Within r²SCAN+rVV10, Ta2RuTe4 (P-1) (remark: metallic, and in good metals electrons carry most of the heat) is found to have a B/G of 2.32, a v_l of 2.85 km s⁻¹, a transverse elastic wave velocity v_t of 1.49 km s⁻¹, an average sound velocity of 1.67 km s⁻¹, a characteristic Debye temperature Θ of 167 K and a minimum lattice contribution to the thermal conductivity of 0.37 W/m-K.